DFT results

With PET-OMAD-S (machine-learned potential), we obtain for the LaTa2Ru3 (110) surface in P4/mmm (4.4 Å slab) a surface energy of 1.8 J/m². With r2SCAN, we obtain for the Ag5Cu3 (100) surface in I4mm (9.9 Å slab) a surface energy of 1.1 J/m². Calculations on the copper carbodiimide (100) surface in Cmcm (5.9 Å slab) with r2SCAN (remark: doubtful: the cells may differ in a second way, such as a distortion that only some of them made, so their differences needn't come from the stated change) yield a surface energy of 0.4 J/m². With PBEsol, we obtain for the SrCrNiP2 (100) surface in I-4m2 (7.6 Å slab) (remark: doubtful) a surface energy of 1.6 J/m².